Simulation summary

| Crystal | Symmetry | System | Theory | Result | observed |
|---|---|---|---|---|---|
| Sr₂Au₂GeSi | P-6m2 | - | GGA-PBEsol | resistivity at 300 K 30.0 μΩ cm | - |
| NaScTi₂O₆ | P2₁/m | - | HSE06 hybrid DFT | energy above competing phases 26 meV/atom | - |
| K₃Na₂ThP₃ | C2/m | temperature: 300 | Boltzmann equation in PET-MAD, on a structure that the potential relaxed and DFT didn't | mean lattice thermal conductivity at 300 K by the Boltzmann equation in a learned potential 0.55 W/(m K); lattice thermal conductivity in its best direction at 300 K by the Boltzmann equation in a learned potential 0.65 W/(m K); lattice thermal conductivity in its worst direction at 300 K by the Boltzmann equation in a learned potential 0.49 W/(m K); ratio of the best direction's lattice thermal conductivity to the worst's at 300 K by the Boltzmann equation in a learned potential 1.33; mean lattice thermal conductivity with one isotope of each element at 300 K by the Boltzmann equation in a learned potential 0.55 W/(m K); mean width of the phonons, as a share of their frequency, at 300 K by the Boltzmann equation in a learned potential 6.8 % | - |
| monoclinic bismuth oxide | - | - | r2SCAN+rVV10 | static permittivity 32.6 | static permittivity 18.2 (298 K, at 2 MHz) |
| barium fluoroiodide | Pnma | - | HSE06 hybrid DFT | computed least direct gap 5.54 eV | - |
| Y2PPo | R-3m | - | r2SCAN meta-GGA | phonon-limited resistivity at 300 K along the best direction in r2SCAN 25.06 μΩ cm | - |
| MgGa2O4 | R-3m | - | HSE06 hybrid DFT | energy of formation -2.15 eV per atom | - |
| Nb₂O₂Cl₃F | C2 | - | r2SCAN+rVV10 | density 3.76 g/cm³; energy above competing phases 29 meV/atom; cohesive energy 5.37 eV/atom | - |